DFT results

According to r2SCAN, the point defect V(Ga)^{0} (next to 3 P and 1 Sb) in triclinic In4Ga2P3Sb3 in P1, triclinic (36-atom supercell, referenced to the pure elements) has an E_f of 2.15 eV.